Computed values

We ran r2SCAN on B2 IrAl in Pm-3m and found that its r2SCAN resistivity of a square wire of width 8 nm at 300 K is 40.0 micro-ohm cm.